Calculated properties

According to DFT (PBEsol), tetragonal Hf₃ZrGe₄Sb₄ [I4mm, no. 107] (remark: without LO-TO splitting) has a highest zone-center phonon frequency of 224 cm-1.
At the PET-OMat-S+D3(BJ) (machine-learned potential) level, InAl3TeSe3 [Cm] shows a formation energy of -0.51 eV/atom.
At the r2SCAN meta-GGA level, InAl3N3As [Pm] shows a shortest distance from In to its first shell of neighbours of 2.190 Å and a longest distance from In to its first shell of neighbours of 2.517 Å.
According to PET-MAD-S 1.6 (machine-learned potential), orthorhombic Li₂CdGeS₂Te₂ [Fmm2, no. 42] has a formation energy of -0.79 eV/atom.
At the HSE06 hybrid DFT level, rhombohedral TlLaTe₂ [R3m, no. 160] shows a computed band gap of 1.52 eV.
According to PET-MAD-S 1.6 (machine-learned potential), rhombohedral Na₂HgSnCl₆ [R3, no. 146] has a formation energy of -1.40 eV/atom.
According to rVV10, trigonal HfV₂S₆ [P-31m, no. 162] has a volume of 19.5 Å³/atom.
According to HSE06 hybrid DFT, MgCoMn3O8 [P63mc] (remark: not the ground state) has a mean electron effective mass of 0.90 m_e.
According to HSE06 hybrid DFT, orthorhombic Ta₃W₆NbMo₂ [Immm, no. 71] has a computed band gap of 0.00 eV.
At the HSE06 hybrid DFT level, Nb4ZnAlC2 [P-6m2] shows a density of states within about 0.2 eV of the Fermi level of 0.365 states/eV per atom.
At the PET-OMAD-S (machine-learned potential) level, cubic RhAl₃ [Pm-3n, no. 223] shows a volume of 14.4 Å³/atom.
According to AFQMC, tetragonal BeCdSi₂As₄ [I-4, no. 82] has a cohesive energy of 3.441 eV/atom.
According to DFT (PBEsol), rhombohedral Zn₂AlBiO₆ [R3, no. 146] has a bulk modulus of 179 GPa.
According to r2SCAN meta-GGA, orthorhombic Li₂Ga [Cmcm, no. 63] (-1% uniaxial strain parallel to [010]) has a lowest optical phonon at the zone centre (negative if imaginary) of 66.58 cm⁻¹.
According to HSE06 hybrid DFT, tetragonal ordered Mg₀.₆Zn₀.₄Te [I-4m2, no. 119] (+0.75% uniaxial strain parallel to [001]) has a computed band gap of 2.62 eV.
According to r2SCAN meta-GGA, monoclinic Y₂SnS₄ [C2/m, no. 12] (remark: doubtful) has a mean electron effective mass of 0.64 m_e.